Calculated properties

ordered Mg0.5Zn0.5O [P4/mmm, #123]
functional: WC
remark: doubtful: it includes the strain energy of another functional's geometry
energy per atom referenced to the C2/m atomic arrangement: -1.462 meV per atom

ScInN2 [R-3m]
functional: GGA-PBE
energy per atom referenced to the C2/m atomic arrangement: -12.05 meV per atom

ordered Na0.5Li0.5YS2 [P1, #1], ordered, space group P1
functional: r²SCAN
energy per atom referenced to the C2/m atomic arrangement: 31.81 meV per atom

Na2CaZrO4 [P1, #1]
functional: GGA-PBEsol
energy per atom referenced to the C2/m atomic arrangement: 8.767 meV per atom

ordered K0.5Na0.5GaO2 [P-1, #2]
functional: GGA-PBEsol
energy per atom referenced to the C2/m atomic arrangement: 2.470 meV per atom

Hf2CN [Cm, #8]
functional: revTPSS
remark: doubtful: it includes the strain energy of another functional's geometry
energy per atom referenced to the C2/m atomic arrangement: -8.156 meV per atom